DFT results

a collision-limit estimate on PBE0-D3(BJ) predicts that the gas-phase reaction ZrPh4 → ZrPh3 + Ph (remark: not checked against measurements) has a log10 of an upper bound on the high-pressure rate constant in s⁻¹ (200 °C) of -18.4, a log10 of an upper bound on the high-pressure rate constant in s⁻¹ (300 °C) of -11.7 and a log10 of an upper bound on the high-pressure rate constant in s⁻¹ (400 °C) of -7.0.

ωB97X-D3(BJ) predicts that gaseous AlCl2(hfac)⁻ (doublet, anion of: dichloro(hexafluoroacetylacetonato)aluminium) has a zero-point energy of 1.897 eV.

r²SCAN+rVV10 gives wz-ZnO with a cation-site Mg concentration of 16.7% ((0001) film, +2% biaxial strain, one Zn40Mg8O48 SQS, single-domain) (remark: not checked against measurements) a piezoelectric constant e33 of 1.74 C/m², a piezoelectric constant e31 of -0.54 C/m², a piezoelectric constant e15 of -0.42 C/m² and a piezoelectric constant e31,f of a clamped film of -1.68 C/m².

HSE06-D3(BJ)//r²SCAN+rVV10 predicts that the etch step (*C)3Si(OH) + H2O(g) → (*C)2Si(OH)2 + *CH (H2O breaking the Si-C back bond) on OH-covered 4H-SiC(0001) (one OH on each outermost Si) (0.98 nm² slab model) (remark: on the hexagonally stacked one of this polytype's two terraces) has a theoretical gap of the thin slab with its surface states (before the step) of 3.38 eV, a highest occupied level of the slab (before the step, relative to vacuum) of -6.29 eV, a lowest unoccupied level of the slab (before the step, relative to vacuum) of -2.91 eV and a theoretical gap of the thin slab with its surface states (with the products adsorbed) of 3.33 eV.

r²SCAN with half a core hole predicts that an O atom (neighbours Ga at 1.84 Å (which has 5 O), Zn at 1.97 Å (4 O), In at 2.10 Å (4 O)) in non-crystalline InGaZnO4 (non-defective cell, melt-quench realization 6, spectrum broadened by 1 eV, photon energies calibrated using the experimental ZnO peak) (remark: not checked against measurements; a learned potential made the glass) has a peak cross-section of the O K-edge absorption (1st of 4 peaks) of 0.98 Mb, a peak cross-section of the O K-edge absorption (2nd of 4 peaks) of 0.89 Mb, a peak cross-section of the O K-edge absorption (3rd of 4 peaks) of 0.69 Mb and a peak cross-section of the O K-edge absorption (4th of 4 peaks) of 0.56 Mb.

transition-state theory on r²SCAN+rVV10 gives the reaction O-H* + MoOF4 → O-MoOF3* + HF at a full inhibitor layer of bis(dimethylamino)dimethylsilane (bound by SiMe2(NMe2)2 + H* → SiC4H12N* + C2H7N; 2.1 per nm²), less one molecule per cell, on non-crystalline SiO2 with 4.1 surface OH groups per square nanometer (in-plane cell area 1.45 nm², pressure of the gas 10 Pa) (remark: not checked against measurements; one patch of a glass that a learned potential made; the reference layer relaxed to a lower form; the slab has a lower form; with estimated vibrations) a log10 of the reverse rate constant in s⁻¹ (400 °C) of 11.0, a Arrhenius activation energy of desorption of the gaseous product (400 °C) of 0.53 eV, a log10 of the prefactor of desorption of the gaseous product in s⁻¹ (400 °C) of 15.1, a log10 of the rate constant of desorption of the gaseous product in s⁻¹ (400 °C) of 11.2 and a log10 of the reaction probability per collision (400 °C) of -4.3.

binary-encounter-Bethe (BEB) theory on Hartree-Fock orbitals with an ωB97M-V threshold predicts that gaseous Me2S (name: dimethyl sulfide) (remark: not checked against measurements) has a total electron-impact ionization cross section at 70 eV of 9.73 Å², a total electron-impact ionization cross section at 100 eV of 9.29 Å², a total electron-impact ionization cross section at 200 eV of 7.15 Å², a total electron-impact ionization cross section at 500 eV of 4.09 Å² and a total electron-impact ionization cross section at 1000 eV of 2.45 Å².

RPBE//PBE0-D3(BJ) gives the gas-phase reaction HBr → Br + H (remark: not checked against measurements) a reaction enthalpy at 298 K of 346.8 kJ/mol.

RPBE on r²SCAN+rVV10 geometries gives single Ag atom on free-standing ML 1H-MoSe2 with a pair of nearest-neighbour vacant Se columns (remark: not checked against measurements; leaving the opening costs more) a barrier to pass through the sheet from where it lands of 1.01 eV and a barrier to pass through the sheet from its deepest site of 1.21 eV.

ωB97M-V//PBE0-D3(BJ) gives the gas-phase reaction W(NEtMe)6 + NH3 → W(NH2)(NEtMe)5 + HNEtMe (remark: not checked against measurements) a reaction enthalpy at 298 K of -3.9 kJ/mol, a Gibbs energy of reaction at 298 K and 1 bar of -20 kJ/mol, a Gibbs energy of reaction at 500 K and 1 bar of -30 kJ/mol and a Gibbs energy of reaction at 700 K and 1 bar of -40 kJ/mol.

r²SCAN+rVV10 gives one helium atom on suspended defect-free graphene (in the van der Waals well) a distance from the sheet's mid-plane of 2.98 Å, a Bader charge of He of 0.00 e, a shortest distance from the guest He to the sheet's C of 3.30 Å, a largest displacement of an atom of the sheet of 0.01 Å and a net spin moment of 0.00 μB.

PBE0-D3(BJ) predicts that the gas-phase reaction CH3CH(CH3)CH(CH3)CH3 → CH3CH(CH3)CHCH3 + CH3 (remark: not checked against measurements) has a reaction enthalpy at 298 K of 349.4 kJ/mol and a reaction entropy at 298 K and 1 bar of 191 J/(mol K).